amorphous HfO2 with 6.7 OH per nm², Cl atom (bonded to In, and to Hf of the surface) of intact adsorbed InCl3, coverage 0.84 per nm² | HSE06 ΔSCF on r2SCAN+rVV10 geometries (remark: its lab check passed, but had no case like this; one small patch, and a learned potential made the glass) | BE(Cl 2p3/2) relative to E_vac of the surface prior to adsorption (single-line experimental calibration): 203.29 eV